First-principles data

Within r2SCAN with HSE06 band edges, Ta on Al's site in wurtzite AlN [P63mc] (with the pure elements as reservoirs) (remark: not checked against measurements) is found to have a formation energy (EF = Eg/2) of 2.63 eV and an equilibrium charge state for a mid-gap Fermi level of 2 e.
(1-ethyl-1,4-cyclohexadiene)(ethylbenzene)ruthenium adsorbed on a full inhibitor layer of acetic acid (bound by AcOH + OH* → C2H3O2* + H2O; 3.4 per nm²) on a-SiO2 (4.1 OH/nm²) (1.45 nm² cell) was studied in r2SCAN+rVV10 (remark: not checked against measurements; one patch of a glass that a learned potential made; the slab has a lower form), where its energy change on adsorption of the intact molecule (negative if bound) equals -0.82 eV.